First-principles data

Crystal & Symmetry & System & Theory & Result \\
\hline
1T'-TaTe2 & C2/m & (100)-plane biaxial strain: -3% & r2SCAN+D3(BJ) & longest distance from Ta to its first shell of neighbours 2.901 Å; strain normal to the (100) plane 2.980 % \\
TaAs2 & C2/m & +2% biaxial strain in the (001) plane & r2SCAN & longest distance from Ta to its first shell of neighbours 3.490 Å; strain normal to the (001) plane -1.067 % \\
monoclinic MoTa2Nb4 & C2/m & at a pressure of 9 GPa & r2SCAN & longest distance from Ta to its first shell of neighbours 3.303 Å; change in volume -4.190 % \\
monoclinic ZrTaW2C4 & C2/m & at a pressure of 3 GPa & r2SCAN & longest distance from Ta to its first shell of neighbours 2.277 Å; change in volume -0.919 % \\
orthorhombic ordered Ta1.5Nb1.5W & Imm2 & at a pressure of 8 GPa & r2SCAN & longest distance from Ta to its first shell of neighbours 3.291 Å; change in volume -3.404 % \\
wolframite-type ScTaO4 & P2/c & uniaxially strained by +1.2% along [010] & HSE06 & longest distance from Ta to its first shell of neighbours 2.133 Å \\
SrTaH7 & P21/m & at 9 GPa & HSE06 & longest distance from Ta to its first shell of neighbours 1.987 Å; change in volume -13.32 % \\
Ti2TaAl3 & Cmmm & -2.4% uniaxial strain along [100] & r2SCAN & longest distance from Ta to its first shell of neighbours 2.880 Å; mean transverse strain 0.915 % \\
orthorhombic TaNiGa & Cmcm & (010)-plane biaxial strain: -3% & r2SCAN & longest distance from Ta to its first shell of neighbours 2.943 Å; strain normal to the (010) plane 4.272 % \\
Ta2Se5 & Pmmn & -3% biaxial strain in the (001) plane & HSE06+D3 & longest distance from Ta to its first shell of neighbours 2.610 Å; strain normal to the (001) plane 2.467 % \\
monoclinic HfTaNbWC4 & Cm & uniaxially strained by -0.5% along [001] & r2SCAN & longest distance from Ta to its first shell of neighbours 2.248 Å; mean transverse strain 0.118 % \\
VSn2TaTe7Se & Pm & at 2 GPa & r2SCAN+D3(BJ) & longest distance from Ta to its first shell of neighbours 2.783 Å; change in volume -6.541 % \\
TaWMo2S8 & Cm & -2.4% biaxial strain in the (100) plane & r2SCAN+D3(BJ) & longest distance from Ta to its first shell of neighbours 2.425 Å; strain normal to the (100) plane 0.816 % \\
triclinic Ta4Nb7 & P-1 & at a pressure of 6 GPa & r2SCAN & longest distance from Ta to its first shell of neighbours 2.859 Å; change in volume -3.008 % \\
monoclinic TaNiPt & C2/m & at a pressure of 3 GPa & r2SCAN & longest distance from Ta to its first shell of neighbours 2.813 Å; change in volume -1.209 % \\
Ta2NbWSe8 & Pmm2 & - & r2SCAN+rVV10 & longest distance from Ta to its first shell of neighbours 2.607 Å \\
TaW2S6 & Cm & -0.8% uniaxial strain along [010] & r2SCAN+D3(BJ) & longest distance from Ta to its first shell of neighbours 2.468 Å; mean transverse strain 0.155 % \\
orthorhombic Al2TaC2 & Immm & at a pressure of 1.5 GPa & r2SCAN & longest distance from Ta to its first shell of neighbours 2.179 Å; change in volume -0.764 % \\
monoclinic RbTaP2O8 & C2/m & uniaxially strained by +1% along [001] & HSE06 & longest distance from Ta to its first shell of neighbours 1.965 Å \\
orthorhombic In6TaVO8 & Pmm2 & - & HSE06 & longest distance from Ta to its first shell of neighbours 1.869 Å \\
monoclinic In2TaNbO8 & P2 & (010)-plane biaxial strain: +2.4% & PBEsol & longest distance from Ta to its first shell of neighbours 2.119 Å; strain normal to the (010) plane -2.399 % \\
orthorhombic TaVO5 & Pmc2_1 & (001)-plane biaxial strain: +4.5% & PBEsol & longest distance from Ta to its first shell of neighbours 2.045 Å; strain normal to the (001) plane -3.192 % \\
orthorhombic TaNb2VN4 & Pmm2 & at a pressure of 6 GPa & r2SCAN & longest distance from Ta to its first shell of neighbours 2.170 Å; change in volume -1.707 % \\
TaNb3AsP3 & Cm & -1.5% biaxial strain in the (001) plane & r2SCAN & longest distance from Ta to its first shell of neighbours 2.598 Å; strain normal to the (001) plane 1.263 % \\